crystal, symmetry, case, theory, result
K6OSe2, "P-3m1, No. 164", shear strain of +4.5% between the [1-100] and [0001] directions, LDA, median optical transition energy E_med 5.023 eV
Ba2Ga2O5 (barium gallium oxide), "Imma, No. 74", -, PBEsol, median optical transition energy E_med 8.041 eV
Mg2AsN3, "Cmc2_1, No. 36", shear strain of +2.25% between the [100] and [001] directions, PBEsol, median optical transition energy E_med 7.489 eV; strain energy E_s 1.493 meV/atom; tangential stress 1.759 GPa
Al2SeSCl2, "Pm, No. 6", -, r2SCAN+D4, median optical transition energy E_med 8.090 eV
BaLa2Nb2O9 (barium lanthanum niobium oxide), "I4/mmm, No. 139", -, r2SCAN+D3(BJ), median optical transition energy E_med 7.995 eV
K2SI3Br3, Fmm2, -, PBEsol, median optical transition energy E_med 2.546 eV
CsKO8BrCl, "R3m, No. 160", -, rMGGAC, median optical transition energy E_med 13.14 eV
TiSeS4, "P2/m, No. 10", (100)-plane biaxial strain: -3.6%, LDA, median optical transition energy E_med 2.012 eV
SnPtSe4 (tin platinum selenide), "C2/m, No. 12", -, LDA, median optical transition energy E_med 2.431 eV
2H-tungsten telluride, -, at 2 GPa, DD-RSH-CAM, median optical transition energy E_med 3.959 eV
CaMgGe (calcium magnesium germanide), "P-62m, No. 189", +1.6% strain applied along the [0001] axis, r²SCAN, median optical transition energy E_med 2.299 eV; strain energy E_s 1.675 meV/atom; uniaxial stress σ (positive in tension) 1.531 GPa
Ga3Al2P4Sb, "R3m, No. 160", (11-20)-plane biaxial strain: -0.75%, r²SCAN, median optical transition energy E_med 4.710 eV; strain energy E_s 1.424 meV/atom; average in-plane stress (σ_xx + σ_yy)/2 (tensile > 0) -1.315 GPa